DFT results

orthorhombic Ta₃WIr₄ in Pmmm, substitutional platinum on the iridium site (Pt_Ir) (next to 4 Ir, 6 Ta and 2 W), 1-in-16 replacement by r²SCAN → DOS within ~0.4 eV of E_F 0.584 states/eV per atom
Ir3Si in I4/mcm, Bi substituting for Si, 12.5% Bi by DFT-LDA (remark: doubtful: the average over energy may be far from the value at the Fermi level itself, and can even change the other way) → DOS within ~0.4 eV of E_F 0.596 states/eV per atom
tetragonal SrPd₂GeP in I4mm, substitutional lithium on the palladium site (Li_Pd), 1-in-10 replacement by GGA-PBEsol → DOS within ~0.4 eV of E_F 0.440 states/eV per atom
fluorite-type neptunium dihydride, substitutional titanium on the neptunium site (Ti_Np), 1-in-8 replacement by GGA-PBEsol (remark: not the ground state) → DOS within ~0.4 eV of E_F 1.303 states/eV per atom, DOS spin polarization near E_F 74.52 %, net spin magnetization integrated over the cell 26.65 μB, maximum site-projected spin moment 2.857 μB
hexagonal PtZn₂Al in P6₃/mmc, substitutional germanium on the aluminum site (Ge_Al), 1-in-8 replacement by GGA-PBEsol → DOS within ~0.4 eV of E_F 0.207 states/eV per atom
Ru3GaAl2 in Cmmm, neutral Ga-on-Al antisite, 24-atom cell by r²SCAN → DOS within ~0.4 eV of E_F 0.732 states/eV per atom
TiNbSi2As2 in P4mm by PBEsol+SOC → DOS within ~0.4 eV of E_F 0.313 states/eV per atom
gamma-TiAl in P4/mmm by rev-vdW-DF2 → DOS within ~0.4 eV of E_F 0.882 states/eV per atom